Calculations on CHOH on CH3-precovered Ru(0001) (5.9 CH3/nm²) (1.02 nm² cell) with rev-vdW-DF2 (remark: an adsorbed state may be short-lived) yield a shortest C-Ru distance (adsorbate C, surface Ru) of 2.04 Å, a shortest O-Ru distance (adsorbate O, surface Ru) of 2.23 Å, a d_C–H of the adsorbed species of 1.11 Å, a d_C–O of the adsorbed species of 1.48 Å and a d_O–H of the adsorbed species of 0.98 Å.